First-principles data

When KNi2Te2 in I4/mmm is calculated with PBEsol, the C33 is 36.20 GPa, the C44 is 13.46 GPa, the isotropic Poisson ratio (VRH) is 0.369, the vL (polycrystal) is 2.967 km s⁻¹, the isotropic aggregate VS is 1.353 km s⁻¹ and the elastic Debye temperature θD is 159.8 K.
We ran r²SCAN on YHfGe in P4/nmm and found that its C33 is 177.7 GPa, its C44 is 55.16 GPa, its isotropic Poisson ratio (VRH) is 0.259, its vL (polycrystal) is 4.437 km s⁻¹, its isotropic aggregate VS is 2.529 km s⁻¹ and its elastic Debye temperature θD is 295.1 K.
We ran PBEsol on Rh2Al2Si in P-3m1 and found that its C33 is 294.9 GPa, its C44 is 89.74 GPa, its isotropic Poisson ratio (VRH) is 0.315, its vL (polycrystal) is 6.576 km s⁻¹, its isotropic aggregate VS is 3.417 km s⁻¹ and its elastic Debye temperature θD is 464.8 K.
We ran r²SCAN on Zr2Te in P63/mmc (at the lattice parameters of Ti2Te) and found that its C33 is 327.1 GPa, its C44 is 87.98 GPa, its isotropic Poisson ratio (VRH) is 0.376, its vL (polycrystal) is 5.515 km s⁻¹, its isotropic aggregate VS is 2.463 km s⁻¹ and its elastic Debye temperature θD is 303.8 K.
We ran HSE06 on Sc4As2PSe in P4/mmm and found that its C33 is 216.4 GPa, its C44 is 54.10 GPa, its isotropic Poisson ratio (VRH) is 0.221, its vL (polycrystal) is 6.348 km s⁻¹, its isotropic aggregate VS is 3.798 km s⁻¹ and its elastic Debye temperature θD is 462.2 K.
We ran PBEsol on Mg3Pt4Ga in P4/mmm and found that its C33 is 180.9 GPa, its C44 is 81.68 GPa, its isotropic Poisson ratio (VRH) is 0.324, its vL (polycrystal) is 4.220 km s⁻¹, its isotropic aggregate VS is 2.155 km s⁻¹ and its elastic Debye temperature θD is 290.2 K.
We ran r²SCAN+D3(BJ) on BCl3 in P63/m (at 8 gigapascals) and found that its C33 is 79.64 GPa, its C44 is 15.06 GPa and its isotropic Poisson ratio (VRH) is 0.293.
When AlSCl in R3m is calculated with r²SCAN+D3(BJ), the C33 is 31.42 GPa, the C44 is 6.63 GPa and the isotropic Poisson ratio (VRH) is 0.260.
When CsMg4SbP2 in P4/mmm is calculated with HSE06, the C33 is 40.19 GPa, the C44 is 5.57 GPa, the isotropic Poisson ratio (VRH) is 0.273, the vL (polycrystal) is 3.897 km s⁻¹, the isotropic aggregate VS is 2.176 km s⁻¹ and the elastic Debye temperature θD is 238.3 K.
We ran r²SCAN on CdMg5S5Se in P3m1 and found that its C33 is 88.84 GPa, its C44 is 17.92 GPa, its isotropic Poisson ratio (VRH) is 0.350, its vL (polycrystal) is 5.532 km s⁻¹, its isotropic aggregate VS is 2.656 km s⁻¹ and its elastic Debye temperature θD is 309.8 K.
When Ni2AuIn4 in R-3m is calculated with r²SCAN, the C33 is 138.8 GPa, the C44 is 43.14 GPa, the isotropic Poisson ratio (VRH) is 0.356, the vL (polycrystal) is 3.756 km s⁻¹, the isotropic aggregate VS is 1.774 km s⁻¹ and the elastic Debye temperature θD is 220.1 K.
We ran HSE06 on Ba4PTe2Br in I4/mmm and found that its C33 is 48.81 GPa, its C44 is 11.98 GPa, its isotropic Poisson ratio (VRH) is 0.260, its vL (polycrystal) is 3.314 km s⁻¹, its isotropic aggregate VS is 1.889 km s⁻¹ and its elastic Debye temperature θD is 181.3 K.